DFT results

1. YbScSi2 (space group Amm2), Ga substituting for Si (8-fold site), under +0.75% of biaxial strain in the (100) plane (on the ordered crystal's own axes), 25% Ga: PW91 electronic DOS in a window of about ±0.4 eV centered on the Fermi energy 1.633 states/eV per atom
2. Ta4WTiC6 (space group C2/m), (010) surface, 4.7 Å film: GGA-PBE work function Φ 4.19 eV
3. Al₅PAs₃Sb(010) slab (space group Cm, monoclinic), 4.1-Å-thick slab: HSE06@PBE ionization potential (IP) 6.05 eV
4. Ba₄Si₃GeO₁₂ (space group P1, triclinic): rigid-ion Morse (force field) incompressibility 38 GPa
5. SrCu₂O₃(100) slab (space group Pmmn, orthorhombic), 6.0-Å-thick slab: GGA-PBE E_vac − E_CBM 3.81 eV
6. In₄Ga₂As₅Sb (space group P3m1, trigonal): r²SCAN (remark: doubtful: it includes the strain energy of another functional's geometry) ΔEf -0.35 eV atom⁻¹
7. Si2CGe (space group P3m1), (11-20) surface, 3.5 Å film: GGA-PBEsol ionization potential (IP) 4.74 eV
8. InGa₂AlO₆ (space group R3, rhombohedral), substitutional Ge on the Al site, substituted fraction x = 1/4: GGA-PBEsol ΔE_sub 4.83 eV
9. Pb₃SSeTe (space group P3m1, trigonal): GGA-PBE volume 30.7 Å³/atom
10. CdI2-type MgI₂, ultrathin sheet, 4-layer-thick film: r²SCAN+D3(BJ) ionization potential (IP) 6.70 eV
11. Ga₃P₂As(010) slab (space group Cm, monoclinic), 17.5-Å-thick slab: GGA-PBEsol γ_surf 0.77 J m-2
12. ordered Mg₀.₂₅Zn₀.₇₅Te (space group Pmm2, orthorhombic), substitutional Sb on the Zn site (site 2 of 2), substituted fraction x = 1/12: r²SCAN length of lattice vector a 4.418 Å, lattice constant b 8.745 Å, lattice constant c 6.356 Å, mean dopant–neighbour distance over the 4 closest atoms 3.047 Å, relative variation of the volume per atom 2.909 %